Calculated properties

1. indium vanadium telluride (InVTe4) (P-6m2), ferromagnetic: r2SCAN+rVV10 magnetic moment per atom 0.29 Bohr magnetons per atom
2. barium cobalt oxide (BaCoO2) (P3121): r2SCAN magnetic moment per atom 0.00 Bohr magnetons per atom
3. manganese selenide (I-4m2), -1% isotropic strain within the (110) plane: LDA magnetic moment per atom 0.00 Bohr magnetons per atom
4. SrCaFeBiO6 (F-43m), constrained to the BaCaFeBiO6 lattice: PBEsol magnetic moment per atom 0.29 Bohr magnetons per atom
5. Pt3Ni intermetallic (Pm-3m), constrained to the Fe3Ni lattice: PBE magnetic moment per atom 0.14 Bohr magnetons per atom
6. NiPd intermetallic (R-3m): PBEsol magnetic moment per atom 0.53 Bohr magnetons per atom
7. Hf3VCN3 (Amm2): PBE+rVV10L magnetic moment per atom 0.12 Bohr magnetons per atom
8. PrBiTe2Cl2 (P4mm): PBEsol magnetic moment per atom 0.33 Bohr magnetons per atom
9. vanadium monoxide (R-3m), under uniaxial strain of +0.5% in the [0001] direction: mBJ magnetic moment per atom 0.00 Bohr magnetons per atom
10. Co3BN3 (P4/mmm): r2SCAN (remark: not the ground state) magnetic moment per atom 0.93 Bohr magnetons per atom
11. ordered TaReS3.5Se0.5 (P3m1): PBE magnetic moment per atom 0.00 Bohr magnetons per atom
12. sodium manganese nickel fluoride (Na2MnNiF7) (Imma): PBE+U magnetic moment per atom 0.18 Bohr magnetons per atom
13. Fe3PtNi3 intermetallic (R3m), +1.2% isotropic strain within the (0001) plane: PBE magnetic moment per atom 1.48 Bohr magnetons per atom
14. barium ruthenium niobium oxide (Ba2RuNbO6) (P4/mmm): LDA magnetic moment per atom 0.06 Bohr magnetons per atom
15. copper zinc oxide (CuZn2O3) (Imm2): PBE magnetic moment per atom 0.16 Bohr magnetons per atom
16. Mn3Zn2Al intermetallic (P4/mmm): r2SCAN magnetic moment per atom 1.55 Bohr magnetons per atom
17. lanthanum osmium nickel boride (La7Os2Ni2B9) (C2/m): PBE magnetic moment per atom 0.00 Bohr magnetons per atom
18. B1 chromium nitride: PBE (remark: not the ground state) magnetic moment per atom 1.19 Bohr magnetons per atom
19. tantalum chromium nitride (TaCrN2) (Imm2), constrained to the TaWN2 lattice: WC magnetic moment per atom 0.24 Bohr magnetons per atom
20. NaLi2MnF6 (P21/c): r2SCAN magnetic moment per atom 0.40 Bohr magnetons per atom
21. Ba2SrIrO6 (Fm-3m): PBEsol magnetic moment per atom 0.26 Bohr magnetons per atom
22. Ag3Mo intermetallic (Fm-3m): LDA (VWN) (remark: not the ground state) magnetic moment per atom 0.11 Bohr magnetons per atom
23. Fe3Co2Ni intermetallic (Cmmm), +1% isotropic strain within the (001) plane: PBE magnetic moment per atom 2.06 Bohr magnetons per atom
24. Co2NiPt intermetallic (I4/mmm): AM05 magnetic moment per atom 1.12 Bohr magnetons per atom